Computed values

1. Ta((CH3)3CNH2)(NH)* dissociation to Ta(NH)* + (CH3)3CNH2* on ε-TaN(10-11) (N-terminated): optB88-vdW//rev-vdW-DF2 (remark: the same calculation in rev-vdW-DF2 missed its lab check) activation barrier from the adsorbed reactant 1.17 eV
2. the reaction CH3C(O)CHC(CH2)O* → CH3CCHC(CH2)O* + O* on Al-terminated NiAl(100): r2SCAN+rVV10//rev-vdW-DF2 (remark: the same calculation in rev-vdW-DF2 missed its lab check) activation barrier from the adsorbed reactant 0.51 eV
3. Al(CH3)2Cl_ad → Al(CH3)Cl_ad + CH3_ad on F-precovered Al3Ta(110) (Al-term., 15.1 F_ad/nm²), periodic surface cell of 1.4 square nanometres: r2SCAN+rVV10//rev-vdW-DF2 (remark: the same calculation in rev-vdW-DF2 missed its lab check on clean surfaces' barriers; the surface itself rearranges; the layer rearranges into a lower form than its reference; the layer has a lower arrangement that the search missed; the saddle has no imaginary mode on a rigid slab; counts from the reactant's rearranged layer; the search may have missed a lower arrangement of the layer; may include a further rebuilding of the surface) activation barrier from the adsorbed reactant 1.90 eV
4. the reaction CO2* → CO* + O* on Al/Ru-terminated RuAl(110): RPBE//rev-vdW-DF2 (remark: the reactant is unbound in this method, so this means little) activation barrier from the adsorbed reactant 0.15 eV
5. reaction Ni(tmeda)Cl* → NiCl* + tmeda* on Ni/Si-terminated NiSi(010) (axes b < a < c), tmeda: tetramethylethylenediamine: r2SCAN+rVV10//rev-vdW-DF2 (remark: the same calculation in rev-vdW-DF2 missed its lab check; the saddle has no imaginary mode on a rigid slab; the surface itself rearranges) activation barrier from the adsorbed reactant 0.35 eV
6. Mo(NH3)Br* → Mo(HBr)(NH2)* on the Mo/N-terminated β-Mo2N(001) surface: r2SCAN+rVV10//rev-vdW-DF2 (remark: the same calculation in rev-vdW-DF2 missed its lab check; the path's real top is probably higher; only an estimate, as no saddle converged) activation barrier from the adsorbed reactant 2.74 eV
7. CH3N(CH2)CH3* → CH3N(CH)CH3* + H* on Al/Cu-terminated θ-CuAl2(101): rev-vdW-DF2 (remark: this method missed its lab check) activation barrier from the adsorbed reactant 1.12 eV
8. reaction cyclo[CCHCHCHCH]* → CHCHCHCHC* on Si-terminated hexagonal MoSi2(10-11): r2SCAN+rVV10//rev-vdW-DF2 (remark: the same calculation in rev-vdW-DF2 missed its lab check) activation barrier from the adsorbed reactant 1.31 eV
9. the reaction (CH3)2NNH2* → N(CH3)2* + NH2* on Ru(0001) precovered with 9.8 NH per nm², 1.02 nm² cell: RPBE//rev-vdW-DF2 (remark: the layer rearranges into a higher form than its reference, and a lower one may exist) activation barrier from the adsorbed reactant 1.75 eV
10. cleavage of SiH2Cl2* into SiH2Cl* + Cl* on a CoSi2(111) slab terminated by Si and pre-covered by 3.6 CO per nm², periodic surface cell of 1.12 square nanometres: optB88-vdW//rev-vdW-DF2 (remark: the same calculation in rev-vdW-DF2 missed its lab check on clean surfaces' barriers) activation barrier from the adsorbed reactant 0.90 eV, reverse activation barrier from the separately adsorbed products 1.15 eV, energy of the transition state relative to the gas-phase reactant 0.32 eV, energy of the transition state less that on the clean surface, both relative to the gas -0.11 eV
11. reaction AlH2(hfac)* → AlH(hfac)* + H* on Al/Cu-terminated η2-CuAl(001) (axes b < c < a), hfac: hexafluoroacetylacetonate: r2SCAN+rVV10//rev-vdW-DF2 (remark: the same calculation in rev-vdW-DF2 missed its lab check) activation barrier from the adsorbed reactant 0.78 eV, energy of the transition state relative to the gas-phase reactant -2.90 eV
12. IrO(CH2CHCH2)* → Ir(CH2CHCH2)* + O* on Ir(100): r2SCAN+rVV10//rev-vdW-DF2 (remark: the same calculation in rev-vdW-DF2 missed its lab check) activation barrier from the adsorbed reactant 0.72 eV